Simulation summary

Formula  Theory  Remark  Result
oxygen vacancy in amorphous In–Ga–Zn–O (In:Ga:Zn = 2:1:2)  DFT-r2SCAN  a learned potential made the glass; not checked against measurements; the RPA puts such levels lower in energy  standard deviation over samples of the transition level (+2/0, between each charge's most stable site) 0.12 eV
an O vacancy in amorphous InGaZnO4 of low density (4.75 g/cm³)  DD-PBE0  a learned potential made the glass; not checked against measurements  standard deviation over samples of the transition level (+2/0, between each charge's most stable site) 0.08 eV
H_i in a-In-Ga-O (In:Ga = 3:1)  DD-PBE0  a learned potential made the glass; not checked against measurements  standard deviation over samples of the transition level (+1/-1, between each charge's most stable site, counting only the hydride at -1) 0.14 eV
interstitial H in amorphous In-Zn oxide (In:Zn = 2:1)  DFT-HSE06  a learned potential made the glass; not checked against measurements; the RPA puts such levels lower in energy  standard deviation over samples of the transition level (+1/-1, between each charge's most stable site, counting only the hydride at -1) 0.08 eV
oxygen vacancy in amorphous mixed Ga–Zn oxide, metal ratio Ga:Zn = 1:5  DFT-r2SCAN  a learned potential made the glass; not checked against measurements; the RPA puts such levels lower in energy  standard deviation over samples of the transition level (+2/0, between each charge's most stable site) 0.12 eV
H_i in a-In-Zn-O (In:Zn = 1:3)  HISS  a learned potential made the glass; not checked against measurements  standard deviation over samples of the transition level (+1/-1, between each charge's most stable site, counting only the hydride at -1) 0.12 eV